Calculated properties

[a collision-limit estimate on CCSD(T)//PBE0-D3(BJ)] gas-phase reaction ZnCl(NiPr2) → ZnCl + NiPr2 (remark: not checked against measurements): upper-bound log10 k(p→∞) at 200 °C, with k in s⁻¹ = -17.0, upper-bound log10 k(p→∞) at 300 °C, with k in s⁻¹ = -10.8, upper-bound log10 k(p→∞) at 400 °C, with k in s⁻¹ = -6.5
[a collision-limit estimate on r2SCAN-D4//PBE0-D3(BJ)] gas-phase reaction [Be(NMe2)2]2 → 2 Be(NMe2)2 (remark: not checked against measurements): upper-bound log10 k(p→∞) at 200 °C, with k in s⁻¹ = -4.9, upper-bound log10 k(p→∞) at 300 °C, with k in s⁻¹ = -0.6, upper-bound log10 k(p→∞) at 400 °C, with k in s⁻¹ = 2.4
[a collision-limit estimate on r2SCAN-D4//PBE0-D3(BJ)] gas-phase reaction AlH2I → AlHI + H (remark: not checked against measurements): upper-bound log10 k(p→∞) at 200 °C, with k in s⁻¹ = -19.2, upper-bound log10 k(p→∞) at 300 °C, with k in s⁻¹ = -12.9, upper-bound log10 k(p→∞) at 400 °C, with k in s⁻¹ = -8.5
[a collision-limit estimate on PBE0-D3(BJ)] gas-phase reaction CHI3 → CI3 + H (remark: not checked against measurements): upper-bound log10 k(p→∞) at 200 °C, with k in s⁻¹ = -23.4, upper-bound log10 k(p→∞) at 300 °C, with k in s⁻¹ = -16.3, upper-bound log10 k(p→∞) at 400 °C, with k in s⁻¹ = -11.4